DFT results

Compound  Symmetry  Theory  Remark  Result
V$_3$W$_5$Cu$_2$  #57  DFT (r2SCAN)  the magnetic order is undecided  highest magnetic moment on any atom 0.86 μB; μ$_{0M}$ 0.04 T; absolute DOS spin polarization at E$_F$ 9 %; min(E$_{non}$-FM) − E$_{FM}$ 1 meV per magnetic atom
Cr$_5$VO$_{10}$  #1  r2SCAN+U  the magnetic order is undecided  highest magnetic moment on any atom 2.37 μB; μ$_{0M}$ 1.10 T; absolute DOS spin polarization at E$_F$ 100 %; min(E$_{non}$-FM) − E$_{FM}$ 3 meV per magnetic atom
Fe18Al20Ge  P2/m  DFT (r2SCAN)  -  highest magnetic moment on any atom 2.31 μB; μ$_{0M}$ 0.00 T; absolute DOS spin polarization at E$_F$ 0.00 %; min(E$_{non}$-FM) − E$_{FM}$ -5 meV per magnetic atom
Th$_4$FeCoC$_4$H$_2$  #47  DFT (r2SCAN)  -  highest magnetic moment on any atom 2.25 μB; μ$_{0M}$ 0.00 T; absolute DOS spin polarization at E$_F$ 0.00 %; min(E$_{non}$-FM) − E$_{FM}$ -47 meV per magnetic atom
Ti$_2$Zn$_3$Sn  #189  DFT (r2SCAN)  -  highest magnetic moment on any atom 0.77 μB; μ$_{0M}$ 0.23 T; absolute DOS spin polarization at E$_F$ 62 %; min(E$_{non}$-FM) − E$_{FM}$ 44 meV per magnetic atom
Ti$_2$GeO$_2$  #176  DFT (r2SCAN)  the magnetic order is undecided  highest magnetic moment on any atom 0.60 μB; μ$_{0M}$ 0.05 T; absolute DOS spin polarization at E$_F$ 41 %; min(E$_{non}$-FM) − E$_{FM}$ -2 meV per magnetic atom
K$_2$Ba$_3$Nb$_2$Re$_2$O$_{13}$  #63  DFT (r2SCAN)  -  highest magnetic moment on any atom 1.20 μB; μ$_{0M}$ 0.00 T; absolute DOS spin polarization at E$_F$ 0.00 %; min(E$_{non}$-FM) − E$_{FM}$ -164 meV per magnetic atom
YZrIrO$_6$  #9  DFT (r2SCAN)  -  highest magnetic moment on any atom 0.75 μB; μ$_{0M}$ 0.00 T; absolute DOS spin polarization at E$_F$ 0.00 %; min(E$_{non}$-FM) − E$_{FM}$ -17 meV per magnetic atom
Eu$_3$Dy$_2$Si$_3$  #140  DFT (r2SCAN)  4f moments left out; the magnetic order is undecided  highest magnetic moment on any atom 6.85 μB; μ$_{0M}$ 1.17 T; absolute DOS spin polarization at E$_F$ 41 %; min(E$_{non}$-FM) − E$_{FM}$ 2 meV per magnetic atom
Ti2RuO6  P21/c  LAK  -  highest magnetic moment on any atom 1.08 μB; μ$_{0M}$ 0.00 T; min(E$_{non}$-FM) − E$_{FM}$ -140 meV per magnetic atom
Cs$_4$AgCu(HF$_2$)F$_7$  #47  r2SCAN+U+rVV10  -  highest magnetic moment on any atom 0.81 μB; μ$_{0M}$ 0.04 T; min(E$_{non}$-FM) − E$_{FM}$ -19 meV per magnetic atom
Fe4GaSb3  P63/mmc  DFT (r2SCAN)  the magnetic order is undecided  highest magnetic moment on any atom 2.54 μB; μ$_{0M}$ 0.01 T; absolute DOS spin polarization at E$_F$ 4 %; min(E$_{non}$-FM) − E$_{FM}$ -62.7 meV per magnetic atom